{"formula": "(211)-oriented A15 Mo3Ge surface", "sg": "Pm-3n", "xc": "r2SCAN", "work function [eV]": 4.24}
{"formula": "Zr3NiO", "sg": "Cmcm", "xc": "the RPA on the bulk modulus (on r2SCAN's orbitals)", "RPA bulk modulus [GPa]": 163}
{"formula": "MgTi4N5", "sg": "Immm", "xc": "r2SCAN+DMFT at 600 K with a fixed double counting, paramagnetic", "DMFT gap in the paramagnetic phase [eV]": 0.0, "m*/m_band (DMFT)": 1.20, "DMFT electronic specific heat coefficient per formula unit [mJ/(mol K²)]": 7.9, "largest DMFT instantaneous local moment m_inst along the spin quantisation axis [μ_B]": 1.41, "largest long-lived local moment of the paramagnet along a single axis from dynamical mean-field theory [μ_B]": 0.10}
{"formula": "Ag2MgSiTe4", "sg": "I-42m", "xc": "r2SCAN+rVV10", "total magnetic moment per atom [μB/atom]": 0.00}
{"formula": "Tl2HgSiSe4", "sg": "I-42m", "xc": "derived from r2SCAN and from AFQMC on cohesion (with the RPA's size correction)", "volumetric cohesive energy from auxiliary-field quantum Monte Carlo [eV/Å³]": 0.1094}
{"formula": "karrooite (MgTi2O5)", "sg": "Cmcm", "xc": "r2SCAN+U", "shear modulus μ [GPa]": 79.6, "elastic modulus [GPa]": 208, "observed": "Young's modulus = 250 GPa (298 K)"}
{"formula": "Na3FeO3", "sg": "P2_1/c", "xc": "r2SCAN+U", "max. atomic moment [μ_B]": 3.67, "magnetization [T]": 0.00, "energy by which FM order is favored over the best competing order [meV per magnetic atom]": -144}
{"formula": "Ba3ErMn2O9", "sg": "P6_3/mmc", "xc": "r2SCAN", "E_f [eV per atom]": -2.82}